Simulation summary

Calculations on the gas-phase dissociative electron attachment e⁻ + Ge(CH2Ph)Cl3 → GeCl3⁻ + CH2Ph with ωB97M-V//ωB97X-D3(BJ) (remark: not checked against measurements) yield a thermodynamic threshold energy at 0 K of -1.02 eV.
Calculations on the gas-phase dissociative ionization e⁻ + WOCl4(OMe2) → WOCl4 + Me2O⁺ + 2 e⁻ with B2GP-PLYP-D3(BJ)//ωB97X-D3(BJ) (remark: not checked against measurements) yield a thermodynamic threshold energy at 0 K of 10.63 eV.